{"formula": "N_O defect in a-In-Ga-Zn-O with a cation ratio of In:Ga:Zn = 2:3:1", "case": "at an O site originally bonded to Ga at 1.86 Å, In at 2.05 Å, Ga at 2.23 Å", "xc": "HSE06", "remark": "a learned potential made the glass; not checked against measurements, and a related check on crystals missed; one site in one model; may include the glass's own relaxation", "(+/-) defect level above the top of the valence band [eV]": 1.86}
{"formula": "adsorbate-free Ru(0001)", "case": "surface Ru atom (bonded to 9 Ru, and to F of the adsorbate; level with the adsorbate-free surface's top heavy atom) beside intact adsorbed CH3F, coverage 0.99 per nm²", "xc": "PBEsol ΔSCF on r2SCAN+rVV10 geometries", "remark": "its lab check passed, but had no case like this", "Ru 3d5/2 BE (vs. E_F, one-point calibration to experiment) [eV]": 279.76, "Ru 3d5/2 chemical shift referenced to the substrate's own Ru 3d5/2 line [eV]": -0.23}
{"formula": "4H-SiC", "case": "carbon-site bromine (Br_C), 4H polytype, hexagonal (h) C site, charge +3, no free-carrier scattering, averaged over directions", "xc": "r2SCAN + T-matrix and Boltzmann transport", "remark": "this method missed its lab check on dopants that give free carriers; the defect's scattering is probably a little low; rough, as it's largely extrapolated to long waves", "lattice thermal conductivity at 300 K for a defect concentration of 1 × 10²¹ cm⁻³ [W/(m·K)]": 64.4}
{"formula": "amorphous InGaZnO4 of low density (5.24 g/cm³)", "case": "O atom (bonded to 2 Ga and 1 Zn; 2.97 Å from the defect) at an O vacancy holding one H (charge +1; as H on metal; the missing O was bonded to 2 In and 2 Zn; nearest metals In at 2.0 Å, Zn at 2.2 Å, In at 2.2 Å, Zn at 2.3 Å and Ga at 3.4 Å)", "xc": "r2SCAN", "remark": "not checked against measurements; a learned potential made the glass; without the cell's charged background, about 0.2 eV higher per unit of positive charge; with the core hole its sign may differ", "ΔE_B(O 1s, initial state) with respect to the pristine-film O average [eV]": -0.38, "initial-state ΔBE(O 1s) vs. the same atom without the defect [eV]": 0.23}
{"formula": "the gas-phase dissociative electron attachment e⁻ + MoOCl(NEt2) → MoCl(NEt2) + O⁻", "xc": "PBE0-D3(BJ)//ωB97X-D3(BJ)", "remark": "not checked against measurements; a ground state's spin is unsure", "thermochemical threshold at 0 K [eV]": 4.95}
{"formula": "amorphous In-Zn oxide (In:Zn = 5:1)", "case": "Zn atom (neighbours O at 2.01, 2.09 and 2.13 Å; H at 1.76 and 1.85 Å; nearest metal Zn at 2.88 Å; 1.74 Å from the defect) at an O vacancy holding two H (charge 0; as two H on metals; the missing O was bonded to 4 In and 1 Zn; nearest metals Zn at 1.7 Å, In at 2.4 Å, In at 2.6 Å, In at 2.7 Å and In at 2.7 Å)", "xc": "r2SCAN", "remark": "not checked against measurements; a learned potential made the glass; with the core hole its sign may differ", "ΔE_B(Zn 1s, initial state) with respect to the pristine-film Zn average [eV]": 0.78, "initial-state ΔBE(Zn 1s) vs. the same atom without the defect [eV]": 0.84}
{"formula": "Si(100)-(2×1), with one F on each dimer atom", "case": "etch step (*Si)2(*SiF)SiF + H(g) → (*Si)(*SiF)SiHF + *Si• (H• breaking the Si-Si back bond), 1.18 nm² cell", "xc": "r2SCAN+rVV10", "equilibrium length of the newly formed Si-H bond in the optimized product structure [Å]": 1.48}
{"formula": "CH3O adsorbed on Si-terminated Mo5Si3(110)", "xc": "rev-vdW-DF2", "net charge of the adsorbed species by Bader analysis [e]": -0.56, "work function change upon adsorption at one adsorbate per 1.01 nm² [eV]": -0.38, "highest harmonic wavenumber of the adsorbate [cm^-1]": 3001}
{"formula": "cyclo[C(C)CCHCHCH](ads) → CCHCHCHCC(ads) on Rh(211)", "xc": "harmonic transition-state theory on RPBE//rev-vdW-DF2", "base-10 logarithm of the forward reaction rate constant in s⁻¹ at 200 °C": 6.0, "base-10 logarithm of the forward reaction rate constant in s⁻¹ at 300 °C": 7.3, "base-10 logarithm of the forward reaction rate constant in s⁻¹ at 400 °C": 8.3, "log10 k_b(300 °C) in s⁻¹, backward reaction": 2.3}
{"formula": "gaseous PCl4", "case": "name: phosphorus tetrachloride", "xc": "ωB97M-V//ωB97X-D3(BJ)", "ΔE_relax (cation, neutral geometry → cation geometry) [eV]": -1.98, "anion relaxation energy (E_relaxed − E_neutral geometry) [eV]": -1.27}
{"formula": "the gas-phase dissociative electron attachment e⁻ + CoCl3 → CoCl2⁻ + Cl", "xc": "PBE0-D3(BJ)//ωB97X-D3(BJ)", "remark": "not checked against measurements", "thermochemical threshold at 0 K [eV]": -0.48}
{"formula": "an isolated pair of neutral Ar and Cs atoms", "case": "lowest electronic state found, spin-unrestricted", "xc": "scalar-relativistic r2SCAN", "net number of unpaired electrons at 0.7 Å": 1, "net number of unpaired electrons at 0.8 Å": 1, "net number of unpaired electrons at 0.9 Å": 1, "net number of unpaired electrons at 1 Å": 1, "net number of unpaired electrons at 1.1 Å": 3, "net number of unpaired electrons at 1.2 Å": 3}
{"formula": "amorphous In-Ga oxide (In:Ga = 1:1)", "case": "O atom (bonded to 3 Ga; 3.03 Å from the defect) at an O vacancy (charge +2; the missing O was bonded to 1 In and 2 Ga; nearest metals Ga at 1.7 Å, Ga at 1.8 Å, In at 2.1 Å, Ga at 3.0 Å and Ga at 3.2 Å)", "xc": "r2SCAN", "remark": "not checked against measurements; a learned potential made the glass; without the cell's charged background, about 0.2 eV higher per unit of positive charge; with the core hole its sign may differ", "ΔE_B(O 1s, initial state) with respect to the pristine-film O average [eV]": 0.18, "initial-state ΔBE(O 1s) vs. the same atom without the defect [eV]": -0.29}
{"formula": "a-Si3N4 with 4.3 NH2/nm² and 4.3 NH/nm²", "case": "reaction [C2H2N3]* + Ru(tmm)(CO)3 → [C2H2N3]Ru(tmm)(CO)2* + CO (Ru(tmm)(CO)3 = tricarbonyl(trimethylenemethane)ruthenium) at a full inhibitor layer of 1,2,4-triazole (bound by triazole + NH2* → C2H2N3* + NH3; 3.4 per nm²), less one molecule per cell,, 1.16 nm² cell, gas at 10 Pa", "xc": "transition-state theory on ωB97M-V//r2SCAN+rVV10", "remark": "not checked against measurements; its edge-sharing tetrahedra may be unusually reactive; one patch of a glass that a learned potential made; the separated products may be too high; the slab has a lower form; with estimated vibrations", "log10[k_des(product) (s⁻¹)] at 250 °C": 13.0}
{"formula": "MgO", "case": "oxygen-site nitrogen (N_O), charge 0, spin 1/2, about D3d symmetry", "xc": "r2SCAN on HSE06 geometries", "sum of Mg atomic spin populations [electrons]": 0.06, "sum of N atomic spin populations [electrons]": 0.77, "sum of O atomic spin populations [electrons]": 0.17}
{"formula": "fcc Cu(111) / Pnma Ru2Si(010) junction", "case": "listed from the bottom up, matched at 20:3 surface cells, strained by up to 1.8%, each crystal's close-packed rows turned from the last one's by 2°", "xc": "RPBE", "remark": "the same calculation in r2SCAN missed its lab check; an idealized interface", "work of adhesion of Ru2Si on Cu [J/m^2]": 2.18}
{"formula": "gas-phase dissociation CF3C≡CH⁺ → CF3⁺ + C2H", "case": "parent molecule: 3,3,3-trifluoropropyne", "xc": "ωB97M-V//ωB97X-D3(BJ)", "remark": "not checked against measurements", "energy change on dissociation at 0 K [eV]": 2.79}
{"formula": "AlN", "case": "interstitial carbon atom (C_i), net spin 0 μB at charge +2 and 1 μB at charge +1, in a metastable form at charge +2", "xc": "HISS", "remark": "this method missed its lab check", "(2+/+) defect level above the top of the valence band [eV]": 2.53, "(2+/+) defect level below the bottom of the conduction band [eV]": 4.09}
{"formula": "stack of two identically oriented PtS2 monolayers arranged as AbC AbC", "case": "sites lettered from the bottom, anions in capitals", "xc": "rev-vdW-DF2 with spin-orbit coupling", "remark": "not checked against measurements", "valence band edge E_v relative to the upper vacuum level (at fractional position 0.23 along the line from Γ to K) [eV]": -5.840, "layer-projected weight of the valence band maximum (VBM) on layer 1 from the bottom [%]": 50, "layer-projected weight of the valence band maximum (VBM) on layer 2 from the bottom [%]": 50, "conduction band minimum (CBM) relative to the top-side vacuum level, at 0.54 of the way from Γ to M [eV]": -4.968, "wavefunction weight on layer 1 from the bottom at the conduction band edge E_c [%]": 50, "wavefunction weight on layer 2 from the bottom at the conduction band edge E_c [%]": 50}
{"formula": "an interstitial O2 molecule in amorphous In-Ga oxide (In:Ga = 2:1)", "case": "at a site beside a void where it rests at charge 0 as a triplet O2 molecule, with O bonded to no metal, and O bonded to no metal", "xc": "DD-PBE0", "remark": "a learned potential made the glass; not checked against measurements, and a related check on crystals missed; one site in one model", "(0/-) defect level below the bottom of the conduction band [eV]": 0.42}
{"formula": "tetragonal (P42/nmc) Hf0.5Zr0.5O2", "case": "clamped to the polar phase's (011) plane at -3% biaxial strain, in its own lowest orientation, one quasi-random Hf16Zr16O64 cell", "xc": "HSE06 on r2SCAN+rVV10 geometries", "remark": "not checked against measurements; the tetragonal cell is distorted, and is tetragonal only on average", "calculated E_gap [eV]": 5.89}
{"formula": "monoclinic HfO2", "case": "hafnium-site tungsten (W_Hf), net spin 2 μB at charge -2 and 1 μB at charge -3, in a metastable form at charge -2", "xc": "HSE06", "remark": "one charge is never the lowest (negative U); the same atoms are lower as another defect", "(2-/3-) defect level above the top of the valence band [eV]": 5.23, "(2-/3-) defect level below the bottom of the conduction band [eV]": 0.49}
{"formula": "atomic H adsorbed on Mo/N-terminated β-Mo2N(001)", "xc": "RPBE//rev-vdW-DF2", "remark": "the same calculation in rev-vdW-DF2 missed its lab check", "ΔE_form, H2(g) reference [eV]": -0.29}
{"formula": "Ir(111), with a quarter layer of O in fcc hollows (2×2)", "case": "O atom (bonded to 2 H, and to Ir of the surface) of intact adsorbed H2O, coverage 0.98 per nm²", "xc": "RPBE ΔSCF on r2SCAN+rVV10 geometries", "remark": "not checked against measurements", "XPS chemical shift of O 1s vs. O bonded to 2 H in H2O(g) (adsorbate-free surface work function added) [eV]": -0.95}
{"formula": "CaHfO3 with the perovskite structure", "case": "(001) film at 0% biaxial strain, space group P21/m, pseudocubic axes a ≤ b, single domain at 0 K and fixed strain", "xc": "LDA", "remark": "not checked against measurements; functionals give different space groups", "avg. static dielectric constant κ": 28.9, "out-of-plane static κ": 23.9, "total (electronic + ionic) dielectric constant along a": 23.6, "static κ along the b axis": 39.3, "c-axis static κ": 23.9}
{"formula": "breakdown of AlH2(CH2CHCH2) already adsorbed on Al/Rh-terminated RhAl(110) into AlH2* and CH2CHCH2*", "xc": "RPBE//rev-vdW-DF2", "remark": "this method puts whole depositions too far uphill", "Δ_rE for separately adsorbed species [eV]": 0.18}
{"formula": "Al-terminated CsCl-type NiAl(100) with 7.6 O atoms per nm², deposited at random and annealed", "case": "mean of 2 samples, 131 Å² surface cell", "xc": "r2SCAN", "mean Al-O bond length at the interface with the substrate, added-atom bonds only [Å]": 1.83}
{"formula": "clean cobalt (0001) surface", "case": "TiCl4 adsorbed, 0.84 nm² cell", "xc": "transition-state theory on optB88-vdW//r2SCAN+rVV10", "remark": "not checked against measurements", "E_a(molecular desorption, 250 °C) in the Arrhenius rate law [eV]": 2.23, "log10 of the molecular desorption rate constant in s⁻¹ at 150 °C": -9.6, "log10 of the molecular desorption rate constant in s⁻¹ at 250 °C": -4.5, "log10 of the molecular desorption rate constant in s⁻¹ at 350 °C": -1.1, "log10 of the molecular desorption rate constant in s⁻¹ at 450 °C": 1.4}
{"formula": "monoclinic ZrO2(010) slab contacted on both sides by TiN(001), with a surplus of 5.5 O atoms nm⁻²", "case": "Zr atom (bonded to 6 O at 2.00 to 2.46 Å and 1 Cl at 2.47 Å; bonded to the added Cl; 3.4 Å into the monoclinic ZrO2(010) from the electrode's outer plane) at Cl on O's site (2.1 Å into the monoclinic ZrO2(010) from the electrode's outer plane) in a stack", "xc": "PBEsol ΔSCF on r2SCAN geometries", "remark": "atoms' shifts narrowly missed their lab check; one small model of the interface; a final state screened by an electron from the metal, up to 1 eV under the poorly screened one; the shift's zero is unsure by a few tenths of an eV", "BE(Zr 3d) − mean BE(Zr 3d in defect-free monoclinic ZrO2(010), 3–5.5 Å from the metal) [eV]": -0.07, "initial-state term of ΔE_B(Zr 3d) relative to the mean E_B at 3–5.5 Å from the metal in defect-free monoclinic ZrO2(010) [eV]": 0.17, "final-state contribution to the Zr 3d core-level shift relative to the average line 3 to 5.5 Å from the metal in defect-free monoclinic ZrO2(010) [eV]": -0.24}
{"formula": "gas-phase reaction SiMe(OH)3 → SiMe(OH)2 + OH", "xc": "PBE0-D3(BJ)", "remark": "not checked against measurements", "DH_298 (bond dissociation enthalpy) [kJ/mol]": 542.9, "ΔS_rxn at 298 K and 1 bar [J/(mol K)]": 161}
{"formula": "H/Ge(100)-(2×1) at one H per dimer atom", "case": "reaction Ge-H* + SiH3Cl → Ge-Cl* + SiH4, 1.28 nm² cell", "xc": "r2SCAN+rVV10", "length of the Ge-Cl bond created by the reaction, measured in the product [Å]": 2.19}
{"formula": "amorphous SiO2 surface bearing 1.4 free OH groups per square nanometer", "case": "etch step (*O)3Si(OH) + HCl(g) → (*O)3SiCl + H2O(g) (HCl replacing OH), at the Si that starts bonded to O at 1.62, O at 1.64, O at 1.64 and O at 1.66 Å, whose 1.62 Å bond breaks, 1.45 nm² cell", "xc": "HSE06-D3(BJ)//r2SCAN+rVV10", "remark": "not checked against measurements; one patch of a glass that a learned potential made; one site of one small amorphous model; the surface is metastable, as it has a lower form", "reactant adsorption energy (negative if bound) [eV]": -0.39}